Simulation summary

crystal	system	functional	remark	result
amorphous SiO2 with 4.1 OH per nm²	reaction O-H* + (O)2Sn(NMe2)2* → (O)3Sn(NMe2)* + HNMe2 (later ligand exchange; following O-H* + Sn(NMe2)4 → O-Sn(NMe2)3* + HNMe2 and then O-H* + O-Sn(NMe2)3* → (O)2Sn(NMe2)2* + HNMe2; the grafted Sn is bonded to two O of the surface), 1.45 nm² cell	r²SCAN+rVV10	one patch of a glass that a learned potential made	zero-point correction to the activation barrier -0.06 eV
otherwise H-covered Si(001)-2×1 with unrebonded SB steps	reaction SiH3* + H* → SiH2* + H2(g) (elimination from an adsorbed fragment; the group's H leaves with the other site's H) at two neighbouring atoms of a step's edge (Si-SiH3 and Si-H), 4.73 nm² cell	r²SCAN+rVV10	-	zero-point correction to the activation barrier -0.09 eV
Si0.5Ge0.5(100) 2×1 with a single Cl bonded to each dimer atom	etch step (*Ge)(*GeCl)(*Si)SiCl → the surface without it + SiCl2(g) (SiCl2 leaving, with its neighbour's Cl), 1.22 nm² cell	r²SCAN+rVV10	one random arrangement of the alloy; the saddle covers only part of the step	zero-point correction to the activation barrier -0.07 eV
Ge(100) 2×1 with both atoms of every dimer bearing one Cl	etch step (*Ge)2GeCl2 → the surface without it + GeCl2(g) (GeCl2 leaving; once the site has reacted with 1 Cl2), 1.28 nm² cell	r²SCAN+rVV10	includes the strain of a crowded layer	zero-point correction to the activation barrier -0.04 eV; ZPVE correction to the reaction energy to the isolated products -0.07 eV